hybrid DFT (HSE06) run on monoclinic HfO2, substitutional Nb impurity at the Hf site next to a substitutional C impurity at the O site, charge 0, spin 1/2, on the O site with 4 Hf at a mean 2.20 Å, about C1 symmetry, nucleus: Hf with 6 O at 2.03 to 2.25 Å and 1 C at 2.37 Å, 2.37 Å from the atom with the most spin (remark: hardly checked against measurements for such a metal; this charge is never the stable one; the isotropic part lacks core polarization) finished: isotropic hyperfine coupling constant of ¹⁷⁷Hf = 73.6 MHz, axial part (A∥ − A_iso)/2 of the ¹⁷⁷Hf hyperfine tensor = 11.9 MHz
HSE06-D3(BJ)//r2SCAN+rVV10 run on (101) surface of α-cristobalite SiO2 with 4.9 Q³ silanols per nm², reaction O-Pd(acac)* + HCOOH → O-Pd(O2CH)* + Hacac (co-reactant's ligand exchange; following O-H* + Pd(acac)2 → O-Pd(acac)* + Hacac; the grafted Pd is bonded to one O and one OH of the surface), simulation cell of area 1.63 nm² (remark: r2SCAN+rVV10 missed its lab check on barriers) finished: barrier height ΔE‡ referenced to the adsorbed reactant state = 1.40 eV, transition state energy ETS referenced to the non-interacting reactants = 0.52 eV, Ea,rev (from adsorbed products) = 0.01 eV